N on O's site in amorphous In-Ga-Zn oxide (In:Ga:Zn = 3:1:2), at an O site originally bonded to Ga at 1.80 Å, In at 2.07 Å, In at 2.24 Å | DFT (r2SCAN) (remark: a learned potential made the glass; not checked against measurements, and a related check on crystals missed; one site in one model) | (1+/1-) CTL above the VBM 1.00 eV
aluminum nitride, Ge-for-Al substitution, most stable configuration of each charge state | DFT (r2SCAN) (remark: not checked against measurements) | charge-state -1 relaxation volume, Fermi level pinned to the valence band edge 9.3 Å³ | defect relaxation volume in charge state -1 at EF = E_CBM 2.5 Å³ | slope of defect formation energy vs. (001) biaxial tensile strain, charge state -1, Fermi level at VBM -164 meV/% | strain derivative of the defect formation energy under uniaxial tension along [100], charge state -1, Fermi level at the VBM -59 meV/%
gas-phase reaction TiCl4 + C6H5OH → Ti(OC6H5)Cl3 + HCl, second reactant: a molecular model of a phenolic hydroxyl; surface modeled: an oxidised carbon mask, or a resist | PW6B95-D3(BJ)//ωB97X-D3(BJ) (remark: not checked against measurements) | ΔH of reaction at 298 K -10.5 kJ/mol
dissociation of gaseous Os(OH) into Os and OH | ωB97M-V//ωB97X-D3(BJ) (remark: not checked against measurements; includes a large, rough spin-orbit shift) | 0 K bond dissociation energy 3.56 eV
gas-phase reaction BH2N(C(CH3)(NCH3))(CH3) → BH2N(C(CH3)(N))(CH3) + CH3 | rev-vdW-DF2//PBE0-D3(BJ) (remark: not checked against measurements) | molar reaction enthalpy at 298 K 330.9 kJ/mol
reaction Ti(CH3CH(CH3)O)4(NH)* → Ti(CH3CH(CH3)O)3(NH)* + CH3CH(CH3)O* on N/Ti-terminated TiN(100) | RPBE//rev-vdW-DF2 (remark: this method puts whole depositions too far uphill) | ΔE_rxn (species adsorbed separately) -0.20 eV
free-standing (01-11) film of 6 cation layers cut from hexagonal (P-3m1) La2O3, indexed using lattice constants 3.9 × 3.9 × 6.1 Å, uncoated, variable-cell relaxation in plane, as-cut area basis | PBEsol on r2SCAN+rVV10 geometries (remark: not checked against measurements) | surface energy per unit area (mean of both faces) 0.68 J/m2 | energy relative to the bulk hexagonal (P-3m1) phase 193.6 meV per cation | absolute vacuum-level difference between the two surfaces 0.00 eV
H/Si(100) at a coverage of 3.4 nm⁻² (substrate initially bare with p(2×2) buckled dimers), recoil ejection of SiH from the surface, 9.649 eV center-of-mass recoil of SiH along the outward normal, with its Si atom 1.39 Å below the highest atom and 3 Si-Si bonds to the substrate, cell area 1.18 nm², T = 0 K, one trajectory | r2SCAN molecular dynamics | potential energy gained by the system at time 76.25 fs 7.32 eV | potential energy gained by the system at time 94.46 fs 7.32 eV | potential energy gained by the system at time 115.8 fs 7.42 eV
h-BN-like GaN with 33.3% Sc substitution on the cation sublattice, layers constrained to be planar, epitaxial constraint: wurtzite-phase (0001), biaxial strain 0%, single quasirandom configuration, Ga32Sc16N48 | DFT (LDA) (remark: the same calculation in HSE06 missed its lab check) | calculated band-gap energy (counting any defect levels) 2.08 eV
the aqueous cleavage of the Si-N bond of Si(NHSiH3)2(OH)-NHSiH3 (a cluster model of silicon nitride) by water (helped by NH3), 3 further explicit waters, etchant at 1 mol/L, associative path | r2SCAN-D4/SMD//B3LYP-D4 (remark: this method missed its lab check; ωB97M-V's Si-N barriers are far below those from measured etch rates) | activation free energy at 25 °C (largest rise from the reactants or any earlier minimum) 56.3 kJ/mol | log10 k (Eyring, per bond, k in s⁻¹, 25 °C, 1 M etchant) 2.9
gaseous Se(NH2)⁺, singlet, cation of: amidoselenium | ωB97X-D3(BJ) | zero-point energy 0.704 eV
HZO (P-1), Cu-for-Hf substitution, alloy with an ordered atomic arrangement | G0W0@r2SCAN + r2SCAN relaxation energies (remark: less sure for a partly filled d or f shell; the host's gap may be too narrow; not converged with the cell's size; not checked against measurements) | (2-/3-) CTL above the VBM 4.74 eV
melt-quenched amorphous InGaZnO4 (quench rate 270 K/ps), H atom (neighbours Ga at 1.52 Å (which has 3 O); nearest O at 2.46 and 2.69 Å) at an O vacancy holding two H (charge 0; as two H on metals; the missing O was bonded to 2 In and 1 Ga; nearest metals Ga at 1.8 Å, In at 2.3 Å, Zn at 2.8 Å, In at 2.9 Å and Zn at 3.5 Å) | LAK on r2SCAN geometries (remark: such values missed their lab check, which had only other elements; a learned potential made the glass; includes a lasting rearrangement of the glass) | ²H quadrupolar coupling constant (C_Q) 0.090 MHz | EFG asymmetry parameter η 0.06
the aqueous cleavage of the Si-O bond of Si(SiH3)3-OH (a cluster model of silicon) by H3PO4, 3 further explicit waters, etchant at 1 mol/L, direct path with no adduct | ωB97M-V/C-PCM//B3LYP-D4 (remark: this method missed its lab check) | Gibbs free energy of the reactant complex relative to the separated reactants at 25 °C 20.3 kJ/mol | Gibbs energy of the transition state relative to the separated reactants (Si-O forms, Si-O breaks and H transfer, 25 °C) 62.6 kJ/mol | relative free energy of the product complex (PC) at 25 °C, with the sum of the isolated reactants set to zero 5.6 kJ/mol
isolated neutral Mg–Cd diatomic system, lowest-energy electronic solution found | scalar-relativistic r2SCAN | highest occupied molecular orbital energy at a separation of 0.5 Å -6.44 eV | highest occupied molecular orbital energy at a separation of 0.6 Å -6.53 eV | highest occupied molecular orbital energy at a separation of 0.7 Å -5.58 eV | highest occupied molecular orbital energy at a separation of 0.8 Å -4.95 eV | highest occupied molecular orbital energy at a separation of 0.9 Å -5.30 eV | highest occupied molecular orbital energy at a separation of 1 Å -4.82 eV
corundum (aluminum oxide), O vacancy defect, charge -1, spin 1/2, about C1 symmetry, nucleus: Al with 5 O at 1.89 to 2.04 Å, with the most spin | DD-PBE0 on HSE06 geometries (remark: this charge is never the stable one; the isotropic part lacks core polarization) | ²⁷Al isotropic hyperfine coupling constant 730 MHz | ²⁷Al dipolar hyperfine coupling b (A∥ = a_iso + 2b) 22.4 MHz
a-InGaZnO (In:Ga:Zn = 4:2:3), O atom (neighbours Zn at 2.02 Å (which has 4 O), Zn at 2.05 Å (4 O), Zn at 2.11 Å (4 O), In at 2.13 Å (5 O); 2.62 Å from the defect) at an O vacancy (charge 0; the missing O was bonded to 2 In, 1 Ga and 1 Zn; nearest metals In at 1.7 Å, Zn at 1.9 Å, In at 2.5 Å, Ga at 2.6 Å and Zn at 3.5 Å) | DFT (r2SCAN) (remark: not checked against measurements; a learned potential made the glass; it may ionize in a larger cell; with the core hole its sign may differ) | initial-state O 1s core-level shift (CLS) from the mean O binding energy in the defect-free film 0.07 eV | change in the atom's initial-state O 1s binding energy on introducing the defect 0.35 eV
PtPb (P6_3/mmc) | RPBE (remark: not checked against measurements) | aa component of the squared intraband plasma frequency, (ħω_p,aa)² 44.2 eV² | c-axis Drude plasma energy squared 26.8 eV²
fcc-Cu(111)/R-3m-CaSi2(11-20) interface, lower crystal first, 12:1 ratio of surface cells, max. strain 1.4%, 1° between close-packed directions of adjacent crystals | DFT (r2SCAN) (remark: this method missed its lab check; an idealized interface) | Cu/CaSi2 work of adhesion, Cu lower and CaSi2 upper 1.88 J/m2
fragmentation of gaseous NbFCl⁺ to NbCl⁺ and a neutral F atom | ωB97M-V//ωB97X-D3(BJ) (remark: not checked against measurements) | dissociation energy (T = 0 K) 5.63 eV
aqueous cleavage of the Si-Si bond of SiH2(OH)-SiH2BH3⁻ (a cluster model of boron-doped silicon) by water, direct mechanism in pure water, no adduct, 3 extra explicit H2O | ωB97M-V/SMD//B3LYP-D4 (remark: this method missed its lab check) | gas-phase electronic contribution to the activation free energy at 25 °C 142.2 kJ/mol | continuum solvation contribution to the Gibbs energy of activation at 25 °C -24.7 kJ/mol | ZPE correction to the activation free energy at 25 °C 9.3 kJ/mol | thermal enthalpy contribution to the Gibbs free energy of activation at 25 °C -6.7 kJ/mol | entropy term (-TΔS) of the free energy barrier at 25 °C 56.7 kJ/mol
silanol-terminated SiO2 (α-cristobalite, (101) face) with 4.9 single ≡Si–OH sites per nm², Hf atom (in C6H15HfN2; bonded to 2 N and C, and to 2 O of the surface) of the adsorbed product of the step O-Hf(NEtMe)3* → O-Hf(NEtMe)(NMeCHMe)* + HNEtMe (earlier: Hf(NEtMe)4 binds at O-H and loses NEtMe as HNEtMe), coverage = 0.61/nm2 | r2SCAN ΔSCF on r2SCAN+rVV10 geometries (remark: its lab check passed, but had no case like this; its calibration, in a metal, may not carry over; the product may have lower forms; less sure for a transition metal in a compound) | hafnium 4f7/2 ionisation energy referred to the adsorbate-free surface's vacuum level after calibration against a single measured line 20.86 eV
tetragonal PTO, Cu-for-Pb substitution | hybrid DFT (HSE06) | dNN(Cu–O) at q = +1 1.81 Å | Cu dopant offset from the lattice site at q = +1 1.37 Å | dNN(Cu–O) at q = 0 1.92 Å | Cu dopant offset from the lattice site at q = 0 1.26 Å | dNN(Cu–O) at q = -1 2.12 Å | Cu dopant offset from the lattice site at q = -1 0.87 Å
CH3CH(CH3)OH* → CH3C(CH3)OH* + H* on Ir(111) | harmonic transition-state theory on rev-vdW-DF2 (remark: this method missed its lab check on barriers) | log10 of the forward rate constant in s⁻¹ at 200 °C 6.6 | log10 of the forward rate constant in s⁻¹ at 300 °C 7.8 | log10 of the forward rate constant in s⁻¹ at 400 °C 8.7 | log10 of the reverse rate coefficient in s⁻¹ per surface site at 300 °C, for unit coverages of the reacting species 6.2 | base-10 logarithm of the reactive sticking coefficient at 300 °C -1.8
*N(CH3)3 + *O → *CH3N(CH2)CH3 + *OH on Mo(110) | harmonic transition-state theory on optB88-vdW//rev-vdW-DF2 (remark: the same calculation in rev-vdW-DF2 missed its lab check on barriers) | log10 k_fwd (s⁻¹ per site, unit coverages) at 200 °C -2.0 | log10 k_fwd (s⁻¹ per site, unit coverages) at 300 °C 0.4 | log10 k_fwd (s⁻¹ per site, unit coverages) at 400 °C 2.2 | log10 of the reverse rate coefficient in s⁻¹ per surface site at 300 °C, for unit coverages of the reacting species 4.6
one Ru atom on a perfect InSe monolayer without a substrate, landing site, 64 atoms in the sheet supercell | r2SCAN+rVV10 (remark: the spin state depends on the k-mesh) | top filled electronic level, measured from the vacuum level on the side where the atom sits -4.22 eV | lowest unoccupied level relative to vacuum on the atom side -4.06 eV
a-InZnO (In:Zn = 1:3), O atom (bonded to 1 In and 3 Zn; 3.73 Å from the defect) at an O vacancy holding two H (charge 0; as two H on metals; the missing O was bonded to 3 In and 1 Zn; nearest metals In at 2.1 Å, Zn at 2.1 Å, In at 2.2 Å, In at 2.6 Å and Zn at 2.9 Å) | HSE06 on r2SCAN geometries (remark: such values missed their lab check; a learned potential made the glass) | oxygen-17 quadrupolar coupling C_Q -3.37 MHz
the gas-phase reaction Cr(CO)5(py) → Cr(CO)4(py) + CO, py: pyridine | a collision-limit estimate on ωB97M-V//PBE0-D3(BJ) (remark: not checked against measurements) | upper limit of log10 k∞ (k∞ in s⁻¹) at 200 °C 3.3 | upper limit of log10 k∞ (k∞ in s⁻¹) at 300 °C 6.0 | upper limit of log10 k∞ (k∞ in s⁻¹) at 400 °C 7.9
step in which surface-bound Al(CH3CH(CH2)CH3)2 and ScCl3 react to leave Al(CH3CH(CH2)CH3)2Cl and ScCl2 bound to the (111) face of Al3Sc terminated by aluminum and scandium | harmonic transition-state theory on optB88-vdW//rev-vdW-DF2 (remark: the same calculation in rev-vdW-DF2 missed its lab check on barriers) | log10 k_fwd (s⁻¹ per site, unit coverages) at 200 °C 1.5 | log10 k_fwd (s⁻¹ per site, unit coverages) at 300 °C 3.5 | log10 k_fwd (s⁻¹ per site, unit coverages) at 400 °C 4.9 | log10 of the reverse rate coefficient in s⁻¹ per surface site at 300 °C, for unit coverages of the reacting species 10.3
antiparallel HfS2/ZrS2 heterobilayer with AbC BaC stacking (HfS2 on top), stacking written from the bottom layer up, anion sites capitalized, lattice mismatch fully accommodated by strain | r2SCAN+rVV10 (remark: not checked against measurements) | relative stacking energy (AbC AcB set to zero) 1.91 meV per unit cell | interlayer separation measured between the facing planes of atoms 3.086 Å | electrostatic potential offset between vacuum plateaus (top minus bottom) -16.0 mV | interlayer shear phonon frequency with the layers treated as rigid 14.8 cm^-1 | rigid-layer compressional mode frequency 34.6 cm^-1 | areal density of electrons transferred from the bottom to the top layer 0.33 ×10¹² cm⁻²
Ru(0001) (clean surface), reaction [C6H17NSi2]H* + Ru(EtCp)2 → [C6H17NSi2]Ru(EtCp)* + EtCpH (Ru(EtCp)2 = bis(ethylcyclopentadienyl)ruthenium) at a full inhibitor layer of hexamethyldisilazane (bound by SiMe3(NHSiMe3) → Si2C6H18N* + ½ H2; 1.9 per nm²), lateral cell area 1.57 nm², under 10 Pa of gas | transition-state theory on r2SCAN+rVV10 (remark: not checked against measurements; with estimated vibrations) | lg(r_net / s⁻¹) per site, competing pathways excluded, T = 150 °C -29.4 | lg(r_net / s⁻¹) per site, competing pathways excluded, T = 250 °C -23.5 | lg(r_net / s⁻¹) per site, competing pathways excluded, T = 350 °C -19.6
dissociation of an isolated IrH2Cl molecule into IrHCl and H⁻ upon capture of a free electron | PBE0-D3(BJ)//ωB97X-D3(BJ) (remark: not checked against measurements) | thermochemical threshold Eth(0 K) 2.44 eV